Simulation summary

| crystal | system | functional | remark | A_iso(⁶⁹Ga) [MHz] | anisotropic part (A∥ − a_iso)/2 of the ⁶⁹Ga hyperfine interaction [MHz] |
|---|---|---|---|---|---|
| gallium(III) nitride | complex of B substituting for Ga and a vacancy on the Ga sublattice, charge -2, spin 1/2, about C1 symmetry, nucleus: Ga with 4 N at 1.93 to 1.99 Å, 4.36 Å from the atom with the most spin | r²SCAN on HSE06 geometries | the isotropic part lacks core polarization; in a test radical the isotropic part was over 25% off the all-electron value | 39.8 | 7.13 |